formula & case & theory & remark & initial-state O 1s binding-energy shift (relative to its element's mean in the defect-free film) [eV] & initial-state O 1s binding-energy shift (relative to the same atom without the defect) [eV] \\
\hline
amorphous InGaZnO4 (cooled at 270 K/ps) & O atom (bonded to 1 In, 1 Ga and 1 Zn; 3.81 Å from the defect) at an O vacancy (charge +2; the missing O was bonded to 2 In, 1 Ga and 1 Zn; nearest metals In at 2.3 Å, Zn at 2.5 Å, In at 3.0 Å, Ga at 3.3 Å and Ga at 3.4 Å) & DFT-r2SCAN & not checked against measurements; a learned potential made the glass; includes a lasting rearrangement of the glass; without the cell's charged background, about 0.2 eV higher per unit of positive charge; with the core hole its sign may differ & -0.08 & -0.05 \\